First-principles data

## Y₂H₂BrI₃ (#156), neutral Va_Y defect (site 1 of 2), 32-atom cell
r2SCAN+D3(BJ) results
remark: doubtful: the moment doesn't fit the electron count, so bands are partly filled on this k-mesh
net spin magnetic moment per cell: 2.554 μ_B
maximum local spin moment: 0.190 μ_B